Computed values

rev-vdW-DF2//r²SCAN+rVV10 predicts that the reaction O-Sb(OEt)2* + Te(SiMe3)2 → O-Sb(OEt)(Te(SiMe3))* + SiMe3(OEt) (ligand swap with a co-reactant; following O-H* + Sb(OEt)3 → O-Sb(OEt)2* + EtOH; the grafted Sb is bonded to one O of the surface) on α-cristobalite SiO2(101) with 4.9 single silanols per nm² (1.63 nm² cell) (remark: not checked against measurements; includes a rearrangement after desorption) has an energy required to desorb the gaseous product of -0.18 eV.